Simulation summary

Q: What does r2SCAN with the gap of HSE06, with independent particles give for MgCd₂ZnTe₄ (I4̄) (gap: HSE06, wavelength: 248, period: 100, width: 30, height: 250)?
A: The film RI at 248 nm is 3.09 and the film k at 248 nm is 1.92.